Calculated properties

tetragonal GaPt4Ba2Ge3 in P-4m2 | r2SCAN | Ga 4p orbital occupancy per atom: 2.1 | normalized first moment of the occupied Ga 4p projected density of states about E_F: -3.51 eV | Ge 4s orbital occupancy per atom: 1.6 | normalized first moment of the occupied Ge 4s projected density of states about E_F: -8.72 eV | Ge 4p orbital occupancy per atom: 3.0 | normalized first moment of the occupied Ge 4p projected density of states about E_F: -3.46 eV
orthorhombic BeScB4 in Pbam | r2SCAN | magnitude of C_Q(Be): 0.057 MHz | Be NQR frequency ν_NQR (highest line): 0.030 MHz
monoclinic OsBr2Cl8 in C2/m | r2SCAN+rVV10 | DOS at E_F with SOC: 0.26 per eV per atom
monoclinic PtCa2Si2 in C2/m | r2SCAN | L*: 69 | CIE 1976 a* coordinate: 3 | colour coordinate b*: -3 | C* value in CIELAB color space: 4
triclinic C9H7Mo2N7O6 in P-1 | r2SCAN+rVV10 | B_0: 20 GPa
trigonal Sr6N3H2I in P-3m1 | r2SCAN | shortest Sr–N distance: 2.61 Å | shortest Sr–H distance: 2.86 Å | shortest Sr–I distance: 3.44 Å
tetragonal YBiAs2O8 in I-4m2 | r2SCAN shifted to the HSE06 gap + SOC | threshold energy for direct absorption of 1 per micrometer: 4.23 eV | calculated absorption onset relative to the band gap: 0.07 eV | threshold energy for direct absorption of 10 per micrometer: 4.56 eV | α_direct at λ = 589 nm: 0.00 per μm | photovoltaic efficiency limit of a 0.5 μm film from direct optical transitions: 0.0 %
monoclinic Cu2SiTe3 in Cc | r2SCAN+rVV10 shifted to the HSE06 gap | n_∞: 3.55 | electronic dielectric constant: 12.6 | real part of the complex refractive index at 589 nm: 3.31 | long-wavelength birefringence: 0.243 | optical anisotropy Δn (589 nm): 0.756 | threshold energy for direct absorption of 1 per micrometer: 1.06 eV